Q: What does rev-vdW-DF2//r2SCAN+rVV10 give for the reaction SnH* + F* + SiH4(g) → SnH2* + SiH3F(g) at a top Sn atom (originally bonded to 5 O and 1 F) on fluorinated rutile SnO2(110), with 9.3 F per nm² (1.29 nm² cell) (remark: not checked against measurements; a state may be metastable; sensitive to the slab's thickness)?
A: The ΔE_uptake of the ligand is 1.15 eV.

Q: What does ωB97X-D3(BJ) give for the gas-phase reaction SiCl(CH3)3 + SiF(OSiH3)3 → SiF(CH3)3 + SiCl(OSiH3)3 (second reactant: a molecular model of a fluoride; surface modeled: silica)?
A: The ΔrS(298 K, 1 bar) is 19.4 J/(mol K) and the ZPE correction to ΔH_rxn is -2.0 kJ mol⁻¹.